Calculations on a neutral O interstitial in ThSiO4 [I41/amd] (36-atom cell, from the pure elements) with PBEsol yield a formation energy E_f of 1.5 eV.
With PBE, we obtain for a neutral germanium-on-silicon antisite (GeSi) (site 2 of 5) in Ge3Si5 [No. 8] (supercell size: 32 atoms, chemical potential limit: Si-rich) (remark: doubtful: it includes the strain energy of another functional's geometry) a formation energy E_f of 0.0 eV.
Calculations on a neutral vacant carbon site (VC) (site 4 of 5) in MoSi4C5 [No. 156] (pure-element reservoirs, 40-atom supercell) with r²SCAN yield a formation energy E_f of 2.8 eV.
Calculations on a neutral tungsten-on-molybdenum antisite (WMo) in WMoN2 [No. 187] (pure-element reservoirs, 36-atom supercell) with PBEsol yield a formation energy E_f of 0.5 eV.
Calculations on a neutral vacant ruthenium site (VRu) in C54 RuAl2 (supercell size: 24 atoms, chemical potential limit: Al-rich) with PBEsol yield a formation energy E_f of 1.5 eV.
Calculations on a neutral vacant platinum site (VPt) in ZrPtGe2 [No. 31] (pure-element reservoirs, 32-atom supercell) with PBEsol yield a formation energy E_f of 1.7 eV.
Calculations on a neutral vacant oxygen site (VO) in LiNbO3-type lithium tantalate (pure-element reservoirs, 40-atom supercell) with r2SCAN+D3(BJ) yield a formation energy E_f of 7.0 eV.
With PET-OMat-S (machine-learned potential), we obtain for a neutral Al vacancy (site 1 of 2) in C14 ZrAl2 [P63/mmc] (36-atom cell, Al-rich) a formation energy E_f of 1.7 eV.
With PBE+D3, we obtain for a neutral selenium-on-magnesium antisite (SeMg) in MgCdSe2 [No. 160] (pure-element reservoirs, 28-atom supercell) (remark: doubtful: it includes the strain energy of another functional's geometry) a formation energy E_f of 4.0 eV.
Calculations on a neutral Al-on-Ir antisite in B2 IrAl [Pm-3m] (64-atom cell, Al-rich) with MACE-MPA-0 (machine-learned potential) yield a formation energy E_f of 0.5 eV.
Calculations on a neutral Ag vacancy in BaAgBi [P63/mmc] (24-atom cell, from the pure elements) with PET-OMat-S (machine-learned potential) yield a formation energy E_f of 0.2 eV.
With MACE-MPA-0 (machine-learned potential), we obtain for a neutral cadmium self-interstitial (Cd_i) in ScCd3 [No. 194] (supercell size: 24 atoms, chemical potential limit: Cd-rich) a formation energy E_f of 2.0 eV.
Calculations on a neutral W interstitial in NbW2MoS8 [P-6m2] (36-atom cell, from the pure elements) with PET-OMat-S (machine-learned potential) (remark: doubtful: it includes the strain energy of another functional's geometry) yield a formation energy E_f of 2.9 eV.
With PBEsol, we obtain for a neutral zinc-on-calcium antisite (ZnCa) (site 1 of 3) in CaZnO2 [No. 156] (pure-element reservoirs, 36-atom supercell) a formation energy E_f of 2.6 eV.
With PET-OMAD-S+D3(BJ) (machine-learned potential), we obtain for a neutral Se vacancy (site 2 of 7) in W4SSe7 [P3m1] (36-atom cell, from the pure elements) a formation energy E_f of 3.3 eV.
Calculations on a neutral vacant hafnium site (VHf) in HfTiC2 [No. 166] (pure-element reservoirs, 28-atom supercell) with PET-OMat-S (machine-learned potential) yield a formation energy E_f of 8.6 eV.